Simulation summary

* wurtzite ZnS alloyed with Mg at 50% of the cation sites, single-domain, fully relaxed Zn<sub>24</sub>Mg<sub>24</sub>S<sub>48</sub> supercell, one special quasi-random structure: LDA (remark: not checked against measurements) piezoelectric constant e33 0.47 C/m², piezoelectric constant e31 -0.24 C/m², piezoelectric constant e15 -0.18 C/m², piezoelectric constant e31,f of a clamped film -0.44 C/m²
* La,H-codoped polar orthorhombic Hf<sub>0.5</sub>Zr<sub>0.5</sub>O<sub>2</sub> (Pca2₁) with La on 3.12% of cation sites and H on 1.56% of anion sites, no applied stress, random alloy modelled by one Zr<sub>16</sub>Hf<sub>15</sub>LaO<sub>63</sub>H SQS, single-domain, axis convention: 1 the longest axis, 3 parallel to P on the fluorite-referenced branch: HSE06 (remark: not checked against measurements) piezoelectric constant e33 -1.35 C/m², piezoelectric constant e31 -1.95 C/m², piezoelectric constant e32 -1.56 C/m², piezoelectric constant e15 -0.33 C/m², piezoelectric constant e24 0.54 C/m²
* Y,H-codoped polar orthorhombic ZrO<sub>2</sub> (Pca2₁) with Y on 6.25% of cation sites and H on 3.12% of anion sites, no applied stress, random alloy modelled by one Zr<sub>30</sub>Y<sub>2</sub>O<sub>62</sub>H<sub>2</sub> SQS, single-domain, axis convention: 1 the longest axis, 3 parallel to P on the fluorite-referenced branch: PBEsol (remark: not checked against measurements) piezoelectric constant e33 -1.45 C/m², piezoelectric constant e31 -1.32 C/m², piezoelectric constant e32 -1.68 C/m², piezoelectric constant e15 -0.20 C/m², piezoelectric constant e24 0.73 C/m²